DFT results

## amorphous InGaZnO4 (cooled at 3 K/ps), O atom (bonded to 1 Ga and 2 Zn at 1.88 to 2.02 Å), defect-free, quenched sample 7
LAK on r²SCAN geometries results
remark: such values missed their lab check; a learned potential made the glass
C_Q (e²qQ/h) of ¹⁷O: -4.15 MHz

## CH3N(CH2)CH3* → CH3N(CH)CH3* + H* on Al/Co-terminated CoAl(110)
rev-vdW-DF2 results
remark: this method missed its lab check
activation barrier relative to the adsorbed reactant: 0.23 eV